First-principles data

crystal & space group & case & method & work function [eV] \\
\hline
Y$_{2}$PdSi$_{2}$ (yttrium palladium silicide) & C2/m, no. 12 & (0 1 0)-oriented surface, top layer Y$_{2}$PdSi$_{2}$, then Y$_{2}$PdSi$_{2}$ & r2SCAN meta-GGA & 3.71 \\
YNiGe & Pnma & (001) surface, ending in Y over Y & r2SCAN meta-GGA & 2.76 \\
Sr4YIn5 & P4/mmm & (001) surface, ending in half a plane of Sr over In & r2SCAN meta-GGA & 2.09 \\
CoGa5 & I4/mcm & (101) surface, ending in 3 Ga over Ga & r2SCAN meta-GGA & 4.22 \\